Simulation summary

crystal; system; method; result
MgNi2Si2; (100) surface slab, ~11 Å thick, indexed on the ordered crystal's axes; LDA; workfunction 4.79 eV
D022 TaAl3; point defect Pd_Ta, 1 in every 9 substituted; HSE06; energy of substitution 0.24 eV